Calculated properties

According to HSE06 hybrid DFT, SnInCu3Pd4 (Cm, monoclinic) has a calculated E_gap of 0.00 eV.
At the PET-OMat-S (machine-learned potential) level, a Cd substitutional on Ag (Cd_Ag) in Ag2KRb3P2 (Pm, monoclinic) (substituted fraction x = 1/8) shows a ΔE_sub of 0.35 eV.